First-principles data

## O3-sodium cobalt oxide
PBE results
volume: 9.7 Å³ per atom

## disodium oxide (space group Fm-3m), at 15 GPa
PBE+D3 results
mean electron mass: 0.39 electron masses